Q: What does DFT-r2SCAN give for PdNiV2 in P4/mmm?
A: The ρ × λ (worst axis) is 9.94 ×10⁻¹⁶ Ω m².